Calculated properties

* BaSrPd₂Te₂ (Pc): LDA (remark: doubtful: it includes the strain energy of another functional's geometry) energy of mixing from BaPdTe and SrPdTe in the I41md structure 6.040 meV/atom